Formula	Theory	Largest local magnetic moment (spin contribution) [μB]
trigonal K$_{3}$ErV$_{2}$O$_{8}$	DFT (r2SCAN)	2.957